Calculated properties

Task: estimate the r2SCAN with HSE06 band edges result for Ce on Ba's site in tetragonal BaTiO3 (P4mm) (remark: the perfect host is probably unstable at 0 K; not checked against measurements).
Answer: zero-phonon line for hole capture in charge state +1 1.91 eV, Franck-Condon shift d$_{FC}$ for capture of a hole by a center of charge +1 0.74 eV, average vibrational quantum for hole capture by a center of charge +1 45 meV, lower-bound estimate of the Huang–Rhys parameter S for hole trapping in charge state +1 16.5, ΔE$_b$ (classical, nonradiative hole capture, q = +1) 0.47 eV and PL band width W(300 K) for hole capture by the +1 state 0.51 eV